First-principles data

We ran r2SCAN+rVV10 on BaAs2Te4 (Fdd2, #43) and found that its calculated smallest direct gap including spin–orbit coupling (SOC) is 0.74 eV.